Calculated properties

Formula & Symmetry & Functional & Remark & Alloy formation enthalpy from the P4/mmm parent compounds BaSrTe2 and BaCaTe2 [meV per atom] \\
\hline
CaSrBa2Te4 & I4/mmm, #139 & hybrid DFT (HSE06) & doubtful: it includes the strain energy of another functional's geometry & -1.096 \\